Computed values

Formula & Symmetry & Case & Method & Result \\
\hline
zinc indium gallium oxide ZnInGaO$_4$ & #160 & $\mathrm{Fe_{Ga}}$ defect, ordered approximant, q = +1 defect with 4 unpaired e⁻ & PBEsol & nearest-neighbor Fe–O distance 1.85 Å; radial force constant of the shortest Fe–O pair 8.3 eV/Å²; d(Fe–O) for the 2nd–5th nearest O atoms 1.88 Å; Fe–O stretching force constant for the 2nd to 5th nearest O atoms 6.4 eV/Å² \\
alpha-Al$_2$O$_3$ & - & $\mathrm{Fe_{Al}}$ defect, charge-neutral, N↑ − N↓ = 5 & PBEsol & Fe-O bond length (3 nearest O atoms) 1.91 Å; Fe–O stretching force constant for the 3 nearest O neighbors 8.7 eV/Å²; distance from Fe to each of its 4th through 6th closest O neighbors 2.10 Å; Fe–O stretching force constant for the 4th to 6th nearest O atoms 2.1 eV/Å² \\
β-Ga$_2$O$_3$ & - & $\mathrm{Fe_{Ga}}$ defect, octahedral Ga site, charge +2, 3 unpaired electrons & HSE06 & Fe-O bond length (2 nearest O atoms) 1.82 Å; Fe–O stretching force constant for the 2 nearest O neighbors 8.2 eV/Å²; interatomic distance r(Fe–O) to the 3rd closest O atom 1.85 Å; Fe–O bond-stretching force constant k (3rd closest O atom) 7.7 eV/Å²; interatomic distance r(Fe–O) to the 4th closest O atom 1.91 Å; spring constant along the line from iron to the 4th closest oxygen atom 5.0 eV/Å² \\
monoclinic HfO$_2$ & - & $\mathrm{Fe_{Hf}}$ defect, charge state -1, 5 unpaired electrons & HSE06 & interatomic distance r(Fe–O) to the 4th closest O atom 2.15 Å; spring constant along the line from iron to the 4th closest oxygen atom -0.6 eV/Å²; interatomic distance r(Fe–O) to the 5th closest O atom 2.19 Å; spring constant along the line from iron to the 5th closest oxygen atom -0.9 eV/Å²; interatomic distance r(Fe–O) to the 6th closest O atom 2.28 Å; spring constant along the line from iron to the 6th closest oxygen atom -2.4 eV/Å² \\
periclase (MgO) & - & $\mathrm{Fe_{Mg}}$ defect, charge state +1, 5 unpaired electrons & HSE06 & Fe-O bond length (6 nearest O atoms) 2.05 Å; Fe–O stretching force constant for the 6 nearest O neighbors 2.2 eV/Å² \\
bixbyite In$_2$O$_3$ & - & $\mathrm{Fe_{i}}$ defect, charge state +3, 5 unpaired electrons & HSE06 & Fe-O bond length (3 nearest O atoms) 1.97 Å; Fe–O stretching force constant for the 3 nearest O neighbors 4.2 eV/Å²; distance from Fe to each of its 4th through 6th closest O neighbors 2.24 Å; Fe–O stretching force constant for the 4th to 6th nearest O atoms -1.8 eV/Å²; nearest-neighbor Fe–In distance 2.66 Å; radial force constant of the shortest Fe–In pair 7.0 eV/Å² \\